Calculated properties

* α-cristobalite SiO2(101) with 4.9 single silanols per nm², etch step (*O)3TiF + HF(g) + H2O(g) → (*O)2TiF2···*OH + H2O(g) (HF adding across the Ti-O back bond, with H2O as the proton's relay; Ti in place of the reacting Si atom), 1.63 nm² cell: HSE06-D3(BJ)//r²SCAN+rVV10 with a ωB97M-V cluster correction (remark: not checked against measurements; a better way to the gas may need less) desorption energy E_des of the volatile product 0.75 eV